When YAl2N3 (space group Imm2) is calculated with SCAN+rVV10, the ΔH_f is -1.61 eV/atom.

We ran r²SCAN+SOC on ScMoN3 (space group Pmc21) and found that its ΔH_f is -0.95 eV/atom.

When ScHfZnGa (space group P4mm) is calculated with r²SCAN+rVV10, the ΔH_f is -0.45 eV/atom.

We ran DFT-HSE06 on Ga5N2AsSb2 (space group Cm) and found that its ΔH_f is -0.09 eV/atom.

We ran DFT-PBEsol on Pb3Ge5 (space group Amm2) and found that its ΔH_f is 0.26 eV/atom.

We ran SG4 on KYSe2 (space group R3m) and found that its ΔH_f is -1.70 eV/atom.

We ran AM05 on ZnLaYAl (space group F-43m) and found that its ΔH_f is -0.33 eV/atom.

When In3NbS4 (space group I-43m) is calculated with AM05 (remark: doubtful: it includes the strain energy of another functional's geometry), the ΔH_f is -0.46 eV/atom.

When Ir2B3 (space group P63/mmc) is calculated with PET-OMat-S (machine-learned potential), the ΔH_f is -0.12 eV/atom.

When Pt2Cu2InSn (space group I4mm) is calculated with DFT-r2SCAN, the ΔH_f is -0.34 eV/atom.

We ran DFT-PBEsol on WMo3C4 (space group P-6m2) and found that its ΔH_f is -0.23 eV/atom.

When Ac4SeS3Br4 (space group I-42m) is calculated with PET-OMat-S (machine-learned potential), the ΔH_f is -2.20 eV/atom.

When BaSr2Zn (space group P4/mmm) is calculated with MACE-MPA-0 (machine-learned potential), the ΔH_f is -0.09 eV/atom.

When CsLiS (space group P-6m2) is calculated with PBEsol+D3(BJ), the ΔH_f is -1.43 eV/atom.

We ran DFT-HSE06 on Ti4S3Se3Te2 (space group P3m1) (remark: doubtful: it includes the strain energy of another functional's geometry) and found that its ΔH_f is -1.22 eV/atom.

We ran r²SCAN+D3(BJ) on BaInCu2 (space group R3m) and found that its ΔH_f is -0.13 eV/atom.

We ran BEEF-vdW on Y2Lu2O (space group P4/mmm) and found that its ΔH_f is -1.10 eV/atom.

When TiHf3SSe7 (space group P3m1) is calculated with DFT (LDA), the ΔH_f is -1.32 eV/atom.

We ran DFT-HSE06 on Lu2PdAg (space group P4/mmm) and found that its ΔH_f is -0.69 eV/atom.

We ran N12 on Ga4Al3P3Sb4 (space group R3m) (remark: doubtful: it includes the strain energy of another functional's geometry) and found that its ΔH_f is -0.15 eV/atom.

When Nb2AsP (space group Cm) is calculated with DFT-PBEsol, the ΔH_f is -0.93 eV/atom.

When TiNiGe (space group Pnma) is calculated with BLYP (remark: doubtful: it includes the strain energy of another functional's geometry), the ΔH_f is -0.50 eV/atom.

When Hf3CuZn2 (space group P4/mmm) is calculated with DFT-HSE06, the ΔH_f is -0.13 eV/atom.

We ran DFT-PBEsol on Na2MgSnTe4 (space group P2/m) and found that its ΔH_f is -0.60 eV/atom.